r2SCAN+rVV10 gives a W atom (in F4H2NW; bonded to 4 F and N, and to O of the surface) of the adsorbed product of the step O-WF5* + NH3 → O-WF4(NH2)* + HF (earlier: WF6 binds at O-H and loses F as HF) on α-cristobalite SiO2(101) surface with 4.9 single silanol groups per nm² (areal coverage of 0.61 per square nanometer) (remark: the product may have lower forms) a shortest W–F bond length of 1.85 Å, a length of the longest tungsten–fluorine bond of 1.93 Å, a W–N bond length of 1.92 Å, a W(adsorbate)-O(surface) bond distance of 1.83 Å and a height above the topmost non-hydrogen atom of the adsorbate-free surface of 1.8 Å.